Calculated properties

DFT-r2SCAN predicts that monoclinic Y2CoSb (P2_1/m, No. 11) has an Y 4d contribution to N(E_F) in states per eV per Y atom of 0.66, a Co 3d contribution to N(E_F) in states per eV per Co atom of 0.61, a Sb 5s contribution to N(E_F) in states per eV per Sb atom of 0.015 and a Sb 5p contribution to N(E_F) in states per eV per Sb atom of 0.099.
DFT-r2SCAN gives tetragonal Ti3RhIr2 (P4/mmm, No. 123) a Ti 3d contribution to N(E_F) in states per eV per Ti atom of 1.25, a Rh 4d contribution to N(E_F) in states per eV per Rh atom of 0.39 and an Ir 5d contribution to N(E_F) in states per eV per Ir atom of 0.31.
DFT-r2SCAN predicts that orthorhombic Y11Pt4Ga9 (Cmmm, No. 65) has an Y 4d contribution to N(E_F) in states per eV per Y atom of 0.61, a Pt 5d contribution to N(E_F) in states per eV per Pt atom of 0.14, a Ga 4s contribution to N(E_F) in states per eV per Ga atom of 0.032 and a Ga 4p contribution to N(E_F) in states per eV per Ga atom of 0.32.
DFT-r2SCAN gives cubic Mg7Au (Fm-3m, No. 225) an Au 5d contribution to N(E_F) in states per eV per Au atom of 0.067.
DFT-r2SCAN predicts that tetragonal TiFeIr6 (P4/mmm, No. 123) has a Ti 3d contribution to N(E_F) in states per eV per Ti atom of 0.37, a Fe 3d contribution to N(E_F) in states per eV per Fe atom of 0.48 and an Ir 5d contribution to N(E_F) in states per eV per Ir atom of 0.72.
DFT-r2SCAN predicts that La2Rh2PtSi3 (Amm2) has a La 5d contribution to N(E_F) in states per eV per La atom of 0.55, a La 4f contribution to N(E_F) in states per eV per La atom of 0.077, a Rh 4d contribution to N(E_F) in states per eV per Rh atom of 0.35, a Pt 5d contribution to N(E_F) in states per eV per Pt atom of 0.19 and a Si 3p contribution to N(E_F) in states per eV per Si atom of 0.29.
DFT-r2SCAN gives CeScSi-type GdTiGe a Gd 5d contribution to N(E_F) in states per eV per Gd atom of 0.28, a Gd 4f contribution to N(E_F) in states per eV per Gd atom of 0.005, a Ti 3d contribution to N(E_F) in states per eV per Ti atom of 0.55, a Ge 4s contribution to N(E_F) in states per eV per Ge atom of 0.002 and a Ge 4p contribution to N(E_F) in states per eV per Ge atom of 0.058.
DFT-r2SCAN gives hexagonal CaScB4 (P6/mmm, No. 191) a Ca 3d contribution to N(E_F) in states per eV per Ca atom of 0.18, a Sc 3d contribution to N(E_F) in states per eV per Sc atom of 0.32 and a B 2p contribution to N(E_F) in states per eV per B atom of 0.14.